Cu2 In1 O4 Y1 (P3̄m1)
functional: PBEsol
V/N: 14 Å3/atom